First-principles data

We ran RPBE//rev-vdW-DF2 on the SiBr2 adsorbate on the Si termination of HfSi(210) (axis convention b < c < a) (remark: the same calculation in rev-vdW-DF2 missed its lab check; some starts fell apart, so it may be short-lived) and found that its ΔE_ads (negative for stable adsorption) is -1.86 eV and its E_form (ref. HBr(g), SiH4(g), H2(g)) is -1.99 eV.
When Si2Cl6 adsorbed on the mixed cobalt/silicon-terminated (100) face of CoSi already covered with 2.6 CH2CHCH2 species per square nanometer (supercell area of 1.17 nm²) is calculated with RPBE//rev-vdW-DF2 (remark: the same calculation in rev-vdW-DF2 missed its lab check on clean surfaces; it may split as it lands), the ΔE_ads (negative for stable adsorption) is 0.85 eV.
When Si2H6(ads) on Si-terminated t-MoSi2(112) (F precoverage = 14.5 nm⁻²) (supercell area of 1.24 nm²) is calculated with rev-vdW-DF2 (remark: this method missed its lab check on clean surfaces; the surface itself rearranges; the layer rearranges into a lower form than its reference; may include a further rebuilding of the surface), the ΔE_ads (negative for stable adsorption) is -0.48 eV and the change in E_ads with respect to the pristine surface (positive = less strongly bound) is -0.09 eV.
When RuO4 adsorbed on Si(100)-(2×1), with one F on each dimer atom (coverage 0.85 per nm², intact) is calculated with HSE06-D3//r2SCAN+rVV10 (remark: not checked against measurements; at best metastable, as a reacted form is lower in r2SCAN+rVV10), the binding energy to the surface (negative if bound) is -0.53 eV.
When CoCp2 adsorbed on Si0.5Ge0.5(100), with OH on each dimer's Si and H on its Ge, on alternate sides of the row (molecular adsorption, coverage 0.82 nm⁻²) is calculated with HSE06-D3//r2SCAN+rVV10 (remark: not checked against measurements; one random arrangement of the alloy), the binding energy to the surface (negative if bound) is -0.79 eV.
We ran optB88-vdW//rev-vdW-DF2 on MoCl5 adsorbed on Mo(110) precovered with 10.7 CO per nm² (1.12 nm² cell) (remark: the same calculation in rev-vdW-DF2 missed its lab check on clean surfaces; an adsorbed state may be short-lived; only a state on top of the layer, and a chemisorbed one may have been missed; it may split as it lands) and found that its ΔE_ads (negative for stable adsorption) is -0.54 eV.
When SiMe4 adsorbed on aminated monoclinic HfO2(001), with 3.8 bridging NH2 and 3.8 bridging OH per nm² (molecular adsorption, coverage 0.95 nm⁻²) is calculated with r2SCAN+rVV10 (remark: not checked against measurements; the surface is metastable, as it has a lower form), the binding energy to the surface (negative if bound) is -0.50 eV.
When RuCl4 on B-precovered Ru(0001) (23.6 B/nm²) (supercell area of 1.02 nm²) is calculated with rev-vdW-DF2 (remark: this method missed its lab check on clean surfaces; the surface itself rearranges; a bond is so stretched that an adsorbate may be little more than its pieces; an adsorbed state may be short-lived; the layer has a lower arrangement that the search missed; the search may have missed a lower arrangement of the layer), the ΔE_ads (negative for stable adsorption) is -4.62 eV.
When ZrBr4 adsorbed on Al-terminated D023-ZrAl3(110) is calculated with rev-vdW-DF2 (remark: this method missed its lab check), the ΔE_ads (negative for stable adsorption) is -2.52 eV and the formation energy E_f with respect to solid zirconium and gaseous HBr and H2 is -8.07 eV.
When Al(CH3)2Cl adsorbed on the Cl-precovered (5.9 nm⁻²), Al/Rh-terminated RhAl(110) surface (supercell area of 1.01 nm²) is calculated with optB88-vdW//rev-vdW-DF2 (remark: the same calculation in rev-vdW-DF2 missed its lab check on clean surfaces; the layer rearranges into a higher form than its reference, and a lower one may exist; an adsorbed state may be short-lived), the ΔE_ads (negative for stable adsorption) is -0.97 eV and the change in E_ads with respect to the pristine surface (positive = less strongly bound) is 0.59 eV.
We ran optB88-vdW//rev-vdW-DF2 on the CH3CH2OH adsorbate on Pt(111) (remark: the same calculation in rev-vdW-DF2 missed its lab check) and found that its ΔE_ads (negative for stable adsorption) is -0.73 eV and its E_form (ref. CH4(g), H2O(g), H2(g)) is 0.91 eV.
When Al(C2H5)2F adsorbed on the Al/Ru termination of RuAl(110) is calculated with RPBE//rev-vdW-DF2 (remark: the same calculation in rev-vdW-DF2 missed its lab check), the ΔE_ads (negative for stable adsorption) is -0.64 eV and the formation energy relative to Al(s), CH4(g), HF(g) and H2(g) is 1.29 eV.
When O3/Ge(111)-(2×2) adatom/rest-atom reconstruction (bare) (molecular adsorption, coverage 0.60 nm⁻²) is calculated with ωB97M-V//r2SCAN+rVV10 (remark: the same calculation in r2SCAN+rVV10 missed its lab check; at best metastable, as a reacted form is lower in r2SCAN+rVV10; a bond of the surface opens), the binding energy to the surface (negative if bound) is -3.47 eV.
When CH3 adsorbed on Cl-precovered (9.5 nm⁻²) Si-terminated NiSi2(111) (supercell area of 1.15 nm²) is calculated with RPBE//rev-vdW-DF2 (remark: the same calculation in rev-vdW-DF2 missed its lab check on clean surfaces; the surface itself rearranges; the layer rearranges into a higher form than its reference, and a lower one may exist), the ΔE_ads (negative for stable adsorption) is -0.81 eV and the change in E_ads with respect to the pristine surface (positive = less strongly bound) is 1.47 eV.
We ran RPBE on N2 adsorbed on bare Cu(100) (coverage 0.99 per nm², intact) (remark: the same calculation in r2SCAN+rVV10 missed its lab check) and found that its binding energy to the surface (negative if bound) is 0.15 eV.
We ran ωB97M-V//r2SCAN+rVV10 on acetylacetone (enol) adsorbed on bare 4H-SiC(11-20) (coverage 0.93 per nm², intact) (remark: the same calculation in r2SCAN+rVV10 missed its lab check; at best metastable, as a reacted form is lower in r2SCAN+rVV10) and found that its binding energy to the surface (negative if bound) is -4.16 eV.
We ran rev-vdW-DF2 on SiH2I2 adsorbed on Si-terminated PtSi(011) (axes b < a < c) carrying 6.3 preadsorbed I per nm² (supercell area of 1.58 nm²) (remark: this method missed its lab check on clean surfaces; the surface itself rearranges) and found that its ΔE_ads (negative for stable adsorption) is -0.42 eV.
When the CH3CH2I adsorbate on the Ir(111) slab with a pre-existing adlayer of 1.9 Cp rings/nm² (supercell area of 1.61 nm²) is calculated with rev-vdW-DF2 (remark: this method missed its lab check on clean surfaces; the layer has a lower arrangement that the search missed), the ΔE_ads (negative for stable adsorption) is -0.93 eV.
When RuCl4 adsorbate on RuSi(110) in the CsCl structure, terminated by both Ru and Si, carrying 12.3 preadsorbed H per nm² (supercell area of 0.97 nm²) is calculated with rev-vdW-DF2 (remark: this method missed its lab check on clean surfaces; the surface itself rearranges; the layer rearranges into a higher form than its reference, and a lower one may exist), the ΔE_ads (negative for stable adsorption) is -2.00 eV and the change in E_ads with respect to the pristine surface (positive = less strongly bound) is 2.35 eV.
We ran RPBE-D3//r2SCAN+rVV10 on AsH3 on clean hexagonal La2O3(0001) (molecular adsorption, coverage 0.83 nm⁻²) (remark: not checked against measurements) and found that its binding energy to the surface (negative if bound) is -0.33 eV.
When Al(CH3)2Cl on dmap-precovered (2.2 nm⁻²) Al-terminated θ-CuAl2(001) (1.83 nm² cell, dmap: 1-dimethylamino-2-propoxide) is calculated with optB88-vdW//rev-vdW-DF2 (remark: the same calculation in rev-vdW-DF2 missed its lab check on clean surfaces; the surface itself rearranges), the ΔE_ads (negative for stable adsorption) is -1.49 eV.
We ran RPBE//rev-vdW-DF2 on SiCl4 adsorbed on I-precovered (5.9 nm⁻²) Si-terminated Mo3Si(110) (supercell area of 1.35 nm²) (remark: the same calculation in rev-vdW-DF2 missed its lab check on clean surfaces) and found that its ΔE_ads (negative for stable adsorption) is 0.17 eV and its change in E_ads with respect to the pristine surface (positive = less strongly bound) is -0.13 eV.
We ran optB88-vdW//rev-vdW-DF2 on adsorbed Cl atom on the Si-terminated (011) surface of IrSi (cell axes b < a < c) carrying 12.7 preadsorbed F per nm² (supercell area of 1.57 nm²) (remark: the same calculation in rev-vdW-DF2 missed its lab check on clean surfaces; the surface itself rearranges; the layer rearranges into a lower form than its reference; an adsorbed state may be short-lived; the search may have missed a lower arrangement of the layer; may include a further rebuilding of the surface; the layer is metastable) and found that its ΔE_ads (negative for stable adsorption) is -1.88 eV and its change in E_ads with respect to the pristine surface (positive = less strongly bound) is 1.72 eV.
When the BCl3 adsorption complex on OH-covered amorphous Ta2O5, with 4.7 OH groups/nm² (molecular adsorption, coverage 0.79 nm⁻²) is calculated with HSE06-D3//r2SCAN+rVV10 (remark: not checked against measurements; one small patch, and a learned potential made the glass; the surface is metastable, as it has a lower form), the binding energy to the surface (negative if bound) is -1.76 eV.
When aniline adsorbed on fluorinated bixbyite Y2O3(111), with 9.3 F per nm² (coverage 0.52 per nm², intact) is calculated with ωB97M-V//r2SCAN+rVV10 (remark: not checked against measurements; one of several forms of this termination), the binding energy to the surface (negative if bound) is -1.18 eV.
When Ni(PF3)4 adsorbed on the Al-terminated NiAl(100) surface is calculated with rev-vdW-DF2 (remark: this method missed its lab check; some starts fell apart, so it may be short-lived), the ΔE_ads (negative for stable adsorption) is -0.43 eV and the formation energy relative to Ni(s), HF(g), PH3(g) and H2(g) is -7.95 eV.
When AsH3 adsorbed on GaN(0001), with OH on three in four of the top Ga atoms and H2O on the rest (coverage 0.95 per nm², intact) is calculated with ωB97M-V//r2SCAN+rVV10 (remark: not checked against measurements; the slab has an unscreened polarization field; the surface is metastable, as it has a lower form), the binding energy to the surface (negative if bound) is -0.23 eV.
When O2 on α-quartz SiO2(0001) with a surface F density of 9.7 nm⁻² (molecular adsorption, coverage 0.70 nm⁻²) is calculated with ωB97M-V//r2SCAN+rVV10 (remark: not checked against measurements), the binding energy to the surface (negative if bound) is -0.11 eV.
We ran rev-vdW-DF2 on GaMe3 adsorbed on bare IrO2(110) (coverage 0.83 per nm², intact) (remark: the same calculation in r2SCAN+rVV10 missed its lab check; distant slab atoms move, so it may depend on the cell's size; the thin slab distorts; at best metastable, as a reacted form is lower in r2SCAN+rVV10) and found that its binding energy to the surface (negative if bound) is -1.86 eV.
We ran RPBE//rev-vdW-DF2 on H2O2 adsorbed on Rh(111) precovered with 9.9 CO per nm² (1.01 nm² cell) (remark: the same calculation in rev-vdW-DF2 missed its lab check on clean surfaces) and found that its ΔE_ads (negative for stable adsorption) is 0.35 eV.
When O2/TaC(100), clean surface (molecular adsorption, coverage 0.78 nm⁻²) is calculated with RPBE (remark: the same calculation in r2SCAN+rVV10 missed its lab check; at best metastable, as a reacted form is lower in r2SCAN+rVV10), the binding energy to the surface (negative if bound) is -2.23 eV.
We ran RPBE//rev-vdW-DF2 on Al(N(CH3)2)2I adsorbed on Al/Cu-terminated η2-CuAl(001) (axes b < c < a) (remark: the same calculation in rev-vdW-DF2 missed its lab check) and found that its ΔE_ads (negative for stable adsorption) is -1.61 eV and its formation energy relative to Al(s), CH4(g), NH3(g), HI(g) and H2(g) is 1.69 eV.